First-principles data

Formula & Method & Remark & Standard deviation over sites of the filled Kohn-Sham defect level (charge -1, as a hydroxyl beside two trapped electrons) [eV] \\
\hline
H at an interstitial site in amorphous In-Hf-Zn oxide (In:Hf:Zn = 3:1:2 at. ratio) & HISS & a learned potential made the glass; not checked against measurements; leaves out levels buried in the valence band; some of its traps are shallow in r2SCAN, and may ionise in a larger cell & 0.46 \\